Calculated properties

At the DFT-PBEsol level, the band of the antisymmetric deformation of GeH3 bonded to Si (4 modes per cell) at the reacting site after the step Ge2H6(g) → GeH3* + GeH3* (at the two atoms of one dimer (bare Si and bare Si)) on otherwise H-covered Si(001)-2×1 (2.4 nm² cell) (remark: not checked against measurements; the product may have lower forms) shows an I$_{IR}$ per cell (E ⊥ surface) of 2.0 km/mol.
According to DFT-PBEsol, the band of the Si-O stretch of OH bonded to Mo and Si (mixed with the motion of the slab's own bonds; one mode per cell) at the reacting site after the step Mo(CO)6 → Mo(CO)5* + CO on α-cristobalite SiO2(101) with 4.9 single silanols per nm² (1.6 nm² cell) (remark: not checked against measurements; the product may have lower forms; rough, from few k-points) has an infrared intensity per cell, sum of the two in-plane polarizations of 5.3 km/mol.